[r2SCAN+rVV10] clean (10-10) surface of GaN, Si atom (bonded to N and 3 C) of intact adsorbed SiMe3(NMe2), adsorbed at an areal density of 1.01/nm² (remark: at best metastable, as a reacted form is lower): length of the Si–N bond = 1.85 Å, minimum Si–C bond length = 1.85 Å, Si-C bond length (max) = 1.88 Å, height above the topmost non-hydrogen atom of the adsorbate-free surface = 3.2 Å
[r2SCAN+rVV10] Si(100)-(2×1), with one NH2 and one H on each dimer, and every NH2 on the same side of the row, surface Si atom (bonded to N and Si, and to 2 O of the adsorbate; 0.9 Å below the adsorbate-free surface's top heavy atom) beside reacted RuO4 (split into ORu (on Si) and 3 × O (on Si)), coverage 0.85 per nm² (remark: other products may be lower): length of the Si–N bond = 1.71 Å, d_Si-Si = 2.37 Å, shortest surface–adsorbate Si–O distance = 1.63 Å, max. Si-O bond length (substrate-adsorbate) = 1.65 Å
[r²SCAN] bixbyite Y2O3, N–Si complex (N_O–Si_Y), q = -2, point group C1: d(Si–N) at the defect = 1.714 Å, net spin magnetic moment = 0 μ_B